First-principles data

Compound	Space group	Functional	Formation energy [eV atom⁻¹]	experimental value
Ti3Pt3Ge2Si	P3m1	DFT (r2SCAN)	-1.00	-
Sn4PdNa2Cs2	C2/c	DFT (PBE)	-0.31	-
Cd5PtBa3	C2	DFT (r2SCAN)	-0.45	-
MgZrN2	R-3m	DFT (r2SCAN)	-1.61	-
CuSr3O2F4	P4/mmm	DFT (r2SCAN)	-3.30	-
NaCl3	P212121	DFT (r2SCAN)	-1.04	-
HgBr2	P42/mnm	DFT (r2SCAN)	-0.54	HgBr2 (Cmc21): formation enthalpy -40.6 kcal/mol (298 K)
RbXeF5	Cmcm	DFT (r2SCAN)	-1.37	-
LuKSe2	Fd-3m	DFT (r2SCAN)	-1.94	-
ordered Cs0.5Rb0.5Cl	P4/mmm	r²SCAN+rVV10	-2.31	-
CuBiSCl2	Cmcm	vdW-DF3-opt2	-0.74	-
CuLi7F9	C2	DFT (r2SCAN)	-2.91	-
ThLu2BaO6	Pmn21	hybrid DFT (HSE06)	-3.53	-
Au2SmGe2	I4/mmm	DFT (r2SCAN)	-0.56	-
ReRb2Br6	P-3m1	r²SCAN+rVV10	-1.19	-
Ga4Ni3Li5	P-3m1	DFT (r2SCAN)	-0.33	-